Formula & Symmetry & Case & Theory & Electron work function [eV] \\
\hline
Pd5Tl3 & C2/c & (30-1) surface & r2SCAN meta-GGA & 4.37 \\
Mg$_9$Be & Pmmn & (010) face & r2SCAN meta-GGA & 3.83 \\
Rh$_5$Ge$_3$ & R$\bar{3}$m & (10$\bar{1}$4) face & r2SCAN meta-GGA & 4.76 \\
CsCl-type VRu & - & (110) face & r2SCAN meta-GGA & 4.80 \\
Nb$_9$O & Im$\bar{3}$m & (211) face & r2SCAN meta-GGA & 3.80 \\
TbSbTe & P4/nmm & (001) face & r2SCAN+rVV10 & 5.53 \\
τ-manganese aluminum & P4/mmm & (100) face & r2SCAN meta-GGA & 4.10 \\
Zr$_{30}$BeIn$_4$CBi$_{18}$ & P$\bar{3}$1m & (10$\bar{1}$0) face & r2SCAN meta-GGA & 4.00 \\
Ru$_2$B & P$\bar{3}$m1 & (01$\bar{1}$1) face & r2SCAN meta-GGA & 5.17 \\
CsCuAu$_4$ & Cmmm & (201) face & r2SCAN meta-GGA & 3.48 \\
NiAsSe & Pmn2$_1$ & (110) face, spin-unpolarized & r2SCAN+rVV10 & 5.02 \\
ZrAgZn & P6$_3$/mmc & (21$\bar{3}$0) face & r2SCAN meta-GGA & 4.57 \\